{"formula": "orthorhombic Ti6CuZn5", "sg": "Cmmm", "xc": "r2SCAN", "elastic constant (C44) [GPa]": 112, "elastic constant (C55) [GPa]": 113, "elastic constant (C66) [GPa]": 22.8}
{"formula": "orthorhombic C14H8N6O4Pb", "sg": "P21212", "xc": "r2SCAN+rVV10", "elastic constant (C11) [GPa]": 52.5, "elastic constant (C12) [GPa]": 42.5, "elastic constant (C13) [GPa]": 18.0, "elastic constant (C22) [GPa]": 93.3, "elastic constant (C23) [GPa]": 20.6, "elastic constant (C33) [GPa]": 25.9}
{"formula": "Mn5Sn(PO4)6", "sg": "P1", "xc": "r2SCAN+U", "elastic constant (C11) [GPa]": 228, "elastic constant (C12) [GPa]": 96.0, "elastic constant (C13) [GPa]": 97.1, "elastic constant (C22) [GPa]": 204, "elastic constant (C23) [GPa]": 98.3, "elastic constant (C33) [GPa]": 203}
{"formula": "triclinic Mn3Ti3Sb2O16", "sg": "P1", "xc": "r2SCAN+U", "elastic constant (C11) [GPa]": 247, "elastic constant (C12) [GPa]": 94.0, "elastic constant (C13) [GPa]": 81.3, "elastic constant (C22) [GPa]": 224, "elastic constant (C23) [GPa]": 76.9, "elastic constant (C33) [GPa]": 208}
{"formula": "Cu2GaTeS2", "sg": "Cc", "xc": "r2SCAN", "elastic constant (C11) [GPa]": 119, "elastic constant (C12) [GPa]": 56.0, "elastic constant (C13) [GPa]": 46.6, "elastic constant (C22) [GPa]": 111, "elastic constant (C23) [GPa]": 49.7, "elastic constant (C33) [GPa]": 124}
{"formula": "tetragonal Cr2NiPd9", "sg": "P4/mmm", "xc": "r2SCAN", "elastic constant (C11) [GPa]": 218, "elastic constant (C12) [GPa]": 150, "elastic constant (C13) [GPa]": 150, "elastic constant (C33) [GPa]": 218, "elastic constant (C44) [GPa]": 87.9, "elastic constant (C66) [GPa]": 90.2}
{"formula": "RhPdZnIn", "sg": "Pmmm", "xc": "r2SCAN", "elastic constant (C44) [GPa]": 71.4, "elastic constant (C55) [GPa]": 87.8, "elastic constant (C66) [GPa]": 95.8}
{"formula": "monoclinic AgBi2S3F", "sg": "P21/m", "xc": "r2SCAN", "elastic constant (C44) [GPa]": 9.2, "elastic constant (C55) [GPa]": 22.5, "elastic constant (C66) [GPa]": 20.2, "elastic constant (C15) [GPa]": -7.7, "elastic constant (C25) [GPa]": -2.7, "elastic constant (C35) [GPa]": 0.8}
{"formula": "HfCrSi", "sg": "Pnma", "xc": "r2SCAN", "elastic constant (C11) [GPa]": 278, "elastic constant (C12) [GPa]": 103, "elastic constant (C13) [GPa]": 51.8, "elastic constant (C22) [GPa]": 174, "elastic constant (C23) [GPa]": 86.9, "elastic constant (C33) [GPa]": 284}
{"formula": "triclinic C5H10N7NaO2", "sg": "P-1", "xc": "r2SCAN+rVV10", "elastic constant (C45) [GPa]": -2.8, "elastic constant (C46) [GPa]": 1.1, "elastic constant (C56) [GPa]": -2.2}
{"formula": "orthorhombic BSF", "sg": "Amm2", "xc": "r2SCAN+rVV10", "elastic constant (C11) [GPa]": 254, "elastic constant (C12) [GPa]": 2.0, "elastic constant (C13) [GPa]": 3.7, "elastic constant (C22) [GPa]": 19.1, "elastic constant (C23) [GPa]": 4.0, "elastic constant (C33) [GPa]": 23.0}
{"formula": "La3Mg2Zn7", "sg": "R-3m", "xc": "r2SCAN", "elastic constant (C11) [GPa]": 72.9, "elastic constant (C12) [GPa]": 56.2, "elastic constant (C13) [GPa]": 43.0, "elastic constant (C33) [GPa]": 98.5, "elastic constant (C44) [GPa]": 24.1, "elastic constant (C14) [GPa]": 2.9}
{"formula": "orthorhombic Sc4AgAl3", "sg": "Pmmm", "xc": "r2SCAN", "elastic constant (C11) [GPa]": 102, "elastic constant (C12) [GPa]": 74.2, "elastic constant (C13) [GPa]": 72.7, "elastic constant (C22) [GPa]": 167, "elastic constant (C23) [GPa]": 6.2, "elastic constant (C33) [GPa]": 171}
{"formula": "triclinic Y3InO", "sg": "P1", "xc": "r2SCAN+rVV10", "elastic constant (C44) [GPa]": 30.3, "elastic constant (C55) [GPa]": 30.0, "elastic constant (C66) [GPa]": 36.4, "elastic constant (C14) [GPa]": 8.6, "elastic constant (C15) [GPa]": -6.8, "elastic constant (C16) [GPa]": -5.3}
{"formula": "tetragonal BaMgAu2Al", "sg": "I-4m2", "xc": "r2SCAN", "elastic constant (C11) [GPa]": 71.2, "elastic constant (C12) [GPa]": 55.9, "elastic constant (C13) [GPa]": 43.2, "elastic constant (C33) [GPa]": 59.9, "elastic constant (C44) [GPa]": 27.8, "elastic constant (C66) [GPa]": 11.9}
{"formula": "monoclinic YMg11Al", "sg": "C2/m", "xc": "r2SCAN", "elastic constant (C46) [GPa]": -0.2}